Computed values

Within SevenNet-0 (machine-learned potential), scandium niobate (ScNbO4) [Pnc2] is found to have a Hill shear modulus of 58.00 GPa, a Hill-averaged Young's modulus of 154.2 GPa, a Poisson's ratio (Voigt–Reuss–Hill average) of 0.329, an aggregate compressional wave velocity V_P of 7.031 km/s, a v_t (polycrystal) of 3.550 km/s and a Debye characteristic temperature from elastic data of 515.6 K.

Al2SnTe [I-42d] was studied in PET-OMat-S (machine-learned potential), where its Hill shear modulus equals 23.37 GPa, its Hill-averaged Young's modulus equals 58.43 GPa, its elastic stiffness constant C11 equals 60.23 GPa, its elastic stiffness constant C12 equals 29.53 GPa, its elastic stiffness constant C13 equals 27.19 GPa and its elastic stiffness constant C33 equals 62.36 GPa.

ZrRuCuZn [Pmmm] was studied in SevenNet-l3i5 (machine-learned potential) (remark: doubtful: it relaxed to a cell whose proportions differ from the given one's by over 8%), where its Hill shear modulus equals 38.44 GPa, its Hill-averaged Young's modulus equals 106.0 GPa, its Poisson's ratio (Voigt–Reuss–Hill average) equals 0.379, its aggregate compressional wave velocity V_P equals 4.822 km/s, its v_t (polycrystal) equals 2.127 km/s and its Debye characteristic temperature from elastic data equals 285.5 K.

SnPbSi2O8 [Cmmm] was studied in PET-OMAD-S (machine-learned potential), where its Hill shear modulus equals 105.3 GPa, its Hill-averaged Young's modulus equals 272.1 GPa, its Poisson's ratio (Voigt–Reuss–Hill average) equals 0.292, its aggregate compressional wave velocity V_P equals 7.256 km/s, its v_t (polycrystal) equals 3.933 km/s and its Debye characteristic temperature from elastic data equals 599.2 K.

Mg3Cu3S4Te2 [P3m1] was studied in MACE-MPA-0 (machine-learned potential), where its Hill shear modulus equals 10.32 GPa, its Hill-averaged Young's modulus equals 28.71 GPa, its elastic stiffness constant C11 equals 60.28 GPa, its elastic stiffness constant C12 equals 42.00 GPa, its elastic stiffness constant C13 equals 27.01 GPa and its elastic stiffness constant C33 equals 81.82 GPa.

Within PET-OMAD-S (machine-learned potential), HgIn2PbCl4 [C2/m] is found to have a Hill shear modulus of 8.16 GPa, a Hill-averaged Young's modulus of 21.62 GPa, a Poisson's ratio (Voigt–Reuss–Hill average) of 0.324, an aggregate compressional wave velocity V_P of 2.354 km/s, a v_t (polycrystal) of 1.200 km/s and a Debye characteristic temperature from elastic data of 131.0 K.

Na2MnSnSe4 [I-4] was studied in DFT-r2SCAN, where its Hill shear modulus equals 6.84 GPa, its Hill-averaged Young's modulus equals 18.77 GPa, its maximum spin magnetic moment on a single atom equals 4.404 μB, its Poisson's ratio (Voigt–Reuss–Hill average) equals 0.372, its aggregate compressional wave velocity V_P equals 2.971 km/s and its v_t (polycrystal) equals 1.340 km/s.

Within BEEF-vdW, CsRbSe [F-43m] is found to have a Hill shear modulus of 4.99 GPa, a Hill-averaged Young's modulus of 13.15 GPa, an elastic stiffness constant C11 of 21.62 GPa, an elastic stiffness constant C12 of 7.30 GPa and an elastic stiffness constant C44 of 3.90 GPa.

MoNbCSn [P-3m1] was studied in PET-MAD-S 1.6 (machine-learned potential), where its Hill shear modulus equals 74.85 GPa, its Hill-averaged Young's modulus equals 191.9 GPa, its elastic stiffness constant C11 equals 228.4 GPa, its elastic stiffness constant C12 equals 90.61 GPa, its elastic stiffness constant C13 equals 106.0 GPa and its elastic stiffness constant C33 equals 263.1 GPa.

LaBiO2S [I4mm] was studied in DFT-PBEsol, where its Hill shear modulus equals 17.69 GPa, its Hill-averaged Young's modulus equals 49.35 GPa, its elastic stiffness constant C11 equals 174.0 GPa, its elastic stiffness constant C12 equals 57.74 GPa and its elastic stiffness constant C13 equals 34.86 GPa.

Within SevenNet-0 (machine-learned potential), TaAsS [P21/c] (remark: doubtful: it relaxed to a cell whose proportions differ from the given one's by over 8%) is found to have a Hill shear modulus of 22.53 GPa, a Hill-averaged Young's modulus of 63.25 GPa, a Poisson's ratio (Voigt–Reuss–Hill average) of 0.403, an aggregate compressional wave velocity V_P of 3.940 km/s, a v_t (polycrystal) of 1.585 km/s and a Debye characteristic temperature from elastic data of 204.8 K.

Zn2GeSiAs4 [I-4] was studied in PET-OMAD-S+D3(BJ) (machine-learned potential), where its Hill shear modulus equals 40.69 GPa, its Hill-averaged Young's modulus equals 103.2 GPa, its elastic stiffness constant C11 equals 110.0 GPa, its elastic stiffness constant C12 equals 57.18 GPa, its elastic stiffness constant C13 equals 56.04 GPa and its elastic stiffness constant C33 equals 108.1 GPa.

Within DFT-PBEsol, SrMgSF2 [P4mm] is found to have a Hill shear modulus of 26.59 GPa, a Hill-averaged Young's modulus of 69.81 GPa, an elastic stiffness constant C11 of 132.4 GPa, an elastic stiffness constant C12 of 46.29 GPa and an elastic stiffness constant C13 of 54.34 GPa.

Within PET-OMat-S (machine-learned potential), MgHfZrAg [P4mm] is found to have a Hill shear modulus of 37.54 GPa, a Hill-averaged Young's modulus of 96.12 GPa, an elastic stiffness constant C11 of 131.2 GPa, an elastic stiffness constant C12 of 33.53 GPa, an elastic stiffness constant C13 of 56.95 GPa and an elastic stiffness constant C33 of 99.05 GPa.

Within SevenNet-0 (machine-learned potential), BeCd3Se2Te2 [C2] is found to have a Hill shear modulus of 13.27 GPa, a Hill-averaged Young's modulus of 36.03 GPa, a maximum zone-centre phonon frequency ω_max of the modelled cell of 448.4 1/cm, a ΔH_mix relative to Be2SeTe (I-42d) and Cd2SeTe (I-42d) of 18.91 meV atom⁻¹, a Poisson's ratio (Voigt–Reuss–Hill average) of 0.358 and an aggregate compressional wave velocity V_P of 3.325 km/s.

Sc3TlC [Pm-3m] was studied in DFT-PBEsol, where its Hill shear modulus equals 87.62 GPa, its Hill-averaged Young's modulus equals 205.9 GPa, its elastic stiffness constant C11 equals 232.1 GPa, its elastic stiffness constant C12 equals 42.42 GPa, its elastic stiffness constant C44 equals 83.10 GPa and its Poisson's ratio (Voigt–Reuss–Hill average) equals 0.175.